Compound & Symmetry & Case & Functional & Remark & Result \\
\hline
WMoS3Se & - & nanosheet & HSE & - & calculated smallest direct gap 2.150 eV; hole mass (harmonic mean over directions) 0.438 m_e \\
Li12As2BiP & Imm2, orthorhombic & -2.4% strain applied along the [010] axis & PBEsol+D3(BJ) & - & calculated smallest direct gap 1.261 eV \\
Sn3HfSSe7 & Cm, monoclinic & - & HISS & - & calculated smallest direct gap 1.199 eV \\
Zn2ScPN4 & I-4, tetragonal & - & GGA-PBEsol & - & calculated smallest direct gap 3.115 eV \\
Ag2ZnBr4 & Aem2, orthorhombic & in the unit cell of Ag2ZnCl4 & HSE & - & calculated smallest direct gap 2.460 eV \\
C6H4BrNO & P21, monoclinic & pressure: 8 GPa & LDA & - & calculated smallest direct gap 0.753 eV \\
CdAs2 & I4122, tetragonal & (110)-plane biaxial strain: +1% & HSE & - & calculated smallest direct gap 1.479 eV; median energy of the optical transitions 3.832 eV; energy relative to the unstrained cell 1.388 meV/atom; mean in-plane stress, positive in tension 0.997 GPa \\
HgMg7S6Se2 & P3m1, trigonal & - & r²SCANh & - & calculated smallest direct gap 2.401 eV \\
Cd3Zn2SSe4 & R3m & - & r²SCAN & - & calculated smallest direct gap 1.141 eV \\
Sb2Se2Te & R3m, rhombohedral & applied [11-20]–[1-100] shear of +0.75% & r²SCAN+D3(BJ) & - & calculated smallest direct gap 0.524 eV \\
CsLiO8BrCl & R3m, rhombohedral & - & MN12-SX & - & calculated smallest direct gap 5.208 eV; median energy of the optical transitions 13.72 eV \\
BiAsS4 & I-4, tetragonal & - & SCAN+rVV10 & doubtful: it relaxed to a cell whose proportions differ from the given one's by over 8% & calculated smallest direct gap 1.359 eV \\